Calculated properties

| Formula | Space group | System | Functional | Remark | Result |
|---|---|---|---|---|---|
| amorphous indium-zinc oxide (2:1 In:Zn) | - | In atom (bonded to 6 O at 2.15 to 2.30 Å), pristine structure from quench run 5 | LAK on r2SCAN geometries | such values missed their lab check, which had only other elements; a learned potential made the glass | quadrupole coupling constant C_Q of ¹¹⁵In 90 MHz |
| baddeleyite (ZrO₂) | - | zirconium-site tantalum next to zirconium-site magnesium, charge 0, spin 1/2, about C1 symmetry, nucleus: Zr with 7 O at 2.03 to 2.27 Å, 2.2 Å from the atom with the most spin | r2SCAN on HSE06 geometries | this charge is never the stable one; the isotropic part is numerically unsure by about 3 MHz; the isotropic part lacks core polarization; in a test radical the isotropic part was over 25% off the all-electron value | isotropic hyperfine parameter a for zirconium-91 10.8 MHz |
| Y₂Si₂O₇ in non-crystalline form | - | one Kr atom | r2SCAN+rVV10 | not checked against measurements; a learned potential made the glass; in some cells a lower path may be missing, or counted from a lower form of the glass | energy barrier for permeation from the gas phase to the highest saddle point on the most favourable path through the glass, median across 5 simulation cells 4.51 eV; permeation barrier including zero-point energy, from the gas phase to the top of the easiest path through the glass (median over 5 cells) 4.53 eV; energy barrier for diffusion along the easiest path through the glass (highest point minus lowest-energy site, median of 5 supercells) 3.58 eV; ZPVE-corrected diffusion energy barrier (top of the easiest percolation path through the glass, lowest-energy site taken as zero, median over 5 cells) 3.58 eV |
| calcium-doped Hf₀.₇₅Zr₀.₂₅O₂ in the polar Pca2_1 phase, Ca on 3.12% of cation sites with compensating V_O on 1.56% of O sites | - | σ = 0, Hf₂₃Zr₈CaO₆₃ SQS (one configuration), monodomain, direction 1 = longest axis, direction 3 = +P defined from the fluorite structure | HSE06 hybrid DFT | not checked against measurements | second-order elastic constant C44 91 GPa; second-order elastic constant C55 81 GPa; second-order elastic constant C66 120 GPa |
| gaseous GeMe3(Me-amd) | - | name: (N,N'-dimethylacetamidinato)trimethylgermane | binary-encounter-Bethe (BEB) theory on G0W0 levels//ωB97X-D3(BJ) | not checked against measurements | total ionisation cross section σ_ion for 50 eV electrons 28.5 Å²; total ionisation cross section σ_ion for 70 eV electrons 29.9 Å²; total ionisation cross section σ_ion for 100 eV electrons 28.8 Å²; total ionisation cross section σ_ion for 200 eV electrons 22.5 Å²; total ionisation cross section σ_ion for 500 eV electrons 13.0 Å²; total ionisation cross section σ_ion for 1000 eV electrons 7.84 Å² |
| BH₃ adsorbed on Ir(211) with an B precoverage of 3.7 nm⁻² | - | supercell area of 1.09 nm² | optB88-vdW//rev-vdW-DF2 | the same calculation in rev-vdW-DF2 missed its lab check on clean surfaces; a bond is so stretched that an adsorbate may be little more than its pieces; an adsorbed state may be short-lived | adsorption energy E_ads (negative = bound) -2.78 eV |
| isolated Ir(ads) at step B (triangular microfacet) of Pt(111) | - | - | r2SCAN+rVV10 | this method missed its lab check on barriers; functionals disagree on its spin; the slab's magnetism may be an artefact | activation energy for adatom hopping on the upper terrace 0.307 eV; step-edge diffusion barrier (hopping along the step's foot) 0.764 eV; descent saddle-point energy for the hop mechanism, relative to the upper-edge adsorption site 0.705 eV; ΔEES for the hopping mechanism, ETS(descent) − ETS(terrace) 0.168 eV; step-descent barrier by exchange, from the upper step edge 0.353 eV; saddle-point energy for step descent by exchange relative to the terrace-diffusion saddle point -0.184 eV |
| bare β-Si3N4(10-10) | - | C atom (in C2H5Zn; bonded to 3 H and C) of reacted ZnEt2 (split into C2H5Zn (on N) and C2H5 (on Si)), coverage 0.76 per nm² | HSE06 ΔSCF on r2SCAN+rVV10 geometries | not checked against measurements; other products may be lower | core-level C 1s binding-energy shift relative to C bonded to 3 H and C in gaseous ZnEt2 -0.48 eV |
| clean Si₀.₂₅Ge₀.₇₅(001)-2×1 | - | band of the Si-H stretch of SiH bonded to two Ge and Si (one mode per cell) at the reacting site after the step BH3(g) → BH2* + H* (at the two atoms of one dimer (bare Si and bare Si)), 2.5 nm² surface cell | r2SCAN+rVV10 | the product may have lower forms | average interatomic distance in the bonds that stretch 1.499 Å; interatomic force constant along the bond axis, from the Cartesian Hessian 15.4 eV/Å² |
| gaseous Sc(NMe2)2(OH) | - | name: bis(dimethylamido)(hydroxo)scandium | ωB97M-V//ωB97X-D3(BJ) | - | ΔE for cation relaxation from the neutral equilibrium structure -0.56 eV |
| shorted capacitor of wurtzite Al0.67Sc0.33N (0001) on Pt(111) and under Hf-ended HfN(111) | - | 8 cation planes thick, ordered alloy with zigzag chains of the rarer cation, fcc Pt and rock-salt HfN strained to fit the film, abrupt single-domain model, polarized away from the top interface, at the interface that the polarization points away from | r2SCAN+rVV10 | not checked against measurements | 2D density of N(film)···Hf(electrode) close contacts 10.9 per nm²; d_min(N_film–Hf_electrode) 2.07 Å; interatomic distance averaged over N(film)···Hf(electrode) contacts 2.09 Å; 2D density of Sc(film)···Hf(electrode) close contacts 10.9 per nm²; d_min(Sc_film–Hf_electrode) 3.21 Å; interatomic distance averaged over Sc(film)···Hf(electrode) contacts 3.21 Å |
| α-Al₂O₃ | R3̄c | aluminum-site hafnium next to aluminum-site calcium, charge +2, spin 1, about C1 symmetry, nucleus: O with 3 Al at 1.87 to 1.94 Å, 1 O at 2.13 Å and 1 Ca at 2.14 Å, 5.83 Å from the atom with the most spin | DD-PBE0 on HSE06 geometries | - | isotropic hyperfine parameter a for ¹⁷O -37.4 MHz; ¹⁷O dipolar hyperfine coupling T (A∥ = a_iso + 2T) -37.6 MHz; ¹⁷O nuclear quadrupole coupling e²Qq/h -7.23 MHz; spin-up minus spin-down electron count in the atom's Voronoi cell 0.449 electrons |
| the reaction CH3OH* → CH3* + OH* on Ru(0001) precovered with 2.0 CH2CHCHCH2 per nm² | - | 1.02 nm² cell | harmonic transition-state theory on r2SCAN+rVV10//rev-vdW-DF2 | the same calculation in rev-vdW-DF2 missed its lab check on clean surfaces' barriers; a structure isn't fully relaxed; a lower path, on which other bonds change too, may exist | log10(kf/s⁻¹) at 200 °C 3.4; log10(kf/s⁻¹) at 300 °C 5.5; log10(kf/s⁻¹) at 400 °C 7.0; log₁₀(k_−1/s⁻¹), reverse step, per site with θ = 1 for each reacting adsorbate, T = 300 °C -4.4; log10 of the reactive sticking coefficient at 300 °C, neglecting site blocking by the layer -5.1 |
| the reaction N2H4* → 2 NH2* on Rh(211) precovered with 2.8 CH2CHCH2 per nm² | - | 1.07 nm² cell | rev-vdW-DF2 | not checked against measurements | ΔE of reaction with adsorbates at infinite separation -1.62 eV |
| pristine Mo(110) | - | band of the up-and-down vibration of H bonded to three Mo (mixed with the in-plane vibration of H bonded to three Mo; one mode per cell) at the reacting site after the step NMe2* → MeN=CH2* + H* (earlier: NMe2 is adsorbed alone), 1.1 nm² surface cell | r2SCAN+rVV10 | not checked against measurements; the product may have lower forms | infrared intensity per cell for polarization perpendicular to the surface 0.8 km/mol |
| lanthanum-doped P6₃mc ZnO with 1.39% substitution on the zinc sublattice (5.9×10²⁰ dopant atoms/cm³) | - | periodic dopants in charge state q = 0, undoped lattice parameters from r2SCAN, w/o SOC | LAK on r2SCAN geometries | the same calculation in HSE06 missed its lab check | optical bandgap increase with EF raised rigidly in the undoped host bands to give the same electron count 0.923 eV; rigid-band conductivity effective mass of the pure host at the same free-electron density 0.398 m₀; unscreened plasma energy Ep for an equal density of conduction electrons in the frozen band structure of the undoped crystal 1.43 eV |
| thermal ALD of CuAl2 on Al/Cu-terminated θ-CuAl2(101) from Cu(hfac)2, then Al(CH3)2Cl, then H2 | - | doses: 10 Pa for 2 s then 100 Pa for 10 s then 100 Pa for 10 s, with 5 s purges, hfac: hexafluoroacetylacetonate | a mean-field microkinetic model on rev-vdW-DF2 (worse than guessing on published processes) | this model missed its lab check; the precursor already loosens a ligand as it lands; the model has no sink for the precursor's carbon, so any that stays limits growth; some by-products' volatility is assumed; saturation is unsure, as dense layers rebuild the surface; no growth of CuAl2, with solid C favoured; that may be false, as this functional puts deposition too far uphill | net Al growth per cycle at 200 °C 0.00 atoms/nm²; net Cu growth per cycle at 200 °C 0.00 atoms/nm² |
| the gas-phase dissociative electron attachment e⁻ + CoF(iPr-amd) → CoF + iPr-amd⁻ | - | iPr-amd: N,N'-diisopropylacetamidinato | r2SCAN-D4//ωB97X-D3(BJ) | not checked against measurements; a ground state's spin is unsure | thermodynamic energy threshold E_thr at 0 K 2.22 eV |
| phosphorus adatom on tungsten (110) | - | - | r2SCAN+rVV10 | this method missed its lab check on barriers | minimum activation energy for surface diffusion by hopping 0.924 eV |
| wurtzite AlN with Li on 12.5% of the cation sites and Hf on 25% of the cation sites | - | stress-free, one quasi-random Al30Hf12Li6N48 cell, lowest unconstrained path found for polarization reversal in 48 formula units | DFT (PBEsol) | not checked against measurements | energy barrier for polarization reversal 18.5 meV per formula unit |
| amorphous gallium-zinc oxide (5:1 Ga:Zn) | - | O atom (bonded to 3 Ga at 1.85 to 2.04 Å), pristine structure from quench run 7 | r2SCAN with semicore states | such values missed their lab check; a learned potential made the glass | ¹⁷O NMR quadrupolar coupling parameter C_Q 6.33 MHz |
| reaction Al(hfac)(CH₃)₂* → Al(CH₃)₂* + hfac* on Cu(111) | - | hfac: hexafluoroacetylacetonate | harmonic transition-state theory on RPBE//rev-vdW-DF2 | only an estimate, as no saddle converged; the reactant is unbound in this method, so this means little | log10(kf/s⁻¹) at 200 °C -18.9; log10(kf/s⁻¹) at 300 °C -13.5; log10(kf/s⁻¹) at 400 °C -9.6 |
| 4H-SiC | P63mc | vacancy of Si next to interstitial F, 4H polytype, charge -3, Cs symmetry, local vibrational mode: the only one, mainly a stretch of C-F | r2SCAN meta-GGA | may lie within the host's longitudinal optical band | ¹²C→¹³C isotope shift of the harmonic frequency for one C atom 1.41 Å from the defect's F -23.4 cm-1 |
| rutile TiO2 | P42/mnm | Co on Ti's site, charge -2, spin 3/2, about D2h symmetry, nucleus: Co with 6 O at 2.05 to 2.08 Å, part of the defect and with the most spin | r2SCAN on HSE06 geometries | transition-metal guests' couplings missed their lab check; the orbital term is left out, and may be large; in a test radical the isotropic part was over 25% off the all-electron value | isotropic hyperfine coupling constant of ⁵⁹Co -148 MHz; axial part (A∥ − A_iso)/2 of the ⁵⁹Co hyperfine coupling -21.2 MHz |